DFT results

- Pd11La28As [Cm], As in dilute solid solution: DFT (r2SCAN) enthalpy of solution of the dopant -3.34 eV, E_sol(dopant) at the solubility limit 0.34 eV, impurity relaxation volume Ω_rel 4.6 Å³, binding energy of the impurity-vacancy pair 0.11 eV
- alpha-Ga2O3 [R-3c], (0001) surface: r2SCAN+rVV10 semilocal EA 3.48 eV, IE (semilocal DFT) 7.07 eV; vs lab value: Ga2O3 (β): electron affinity 4 eV (bulk)
- AlCuTi [Amm2], (100) slab: DFT (r2SCAN) adsorption energy E_ads of F at the r2SCAN level -2.05 eV
- Ac4AsTe3 [Cmmm]: r2SCAN+rVV10 ρ_calc 7.84 g/cc, energy relative to competing phases 1 meV per atom, E_coh 5.05 eV/atom, D(EF) 0.47 per eV per atom
- GaCa3N3 [P6_3/m], (0001) slab: DFT (r2SCAN) E_vac − E_VBM 4.12 eV
- CrP2O7 [P21], (011) surface: r2SCAN+rVV10 (remark: may be polar) surface energy per unit area 0.85 J m⁻²
- 211 MAX phase AlHf2C: DFT (PBEsol) magnetic moment per atom 0.00 μB/atom
- Zr2TiGaC2 [P63/mmc]: DFT (r2SCAN) elastic shear modulus 113 GPa, modulus of elasticity in tension 275 GPa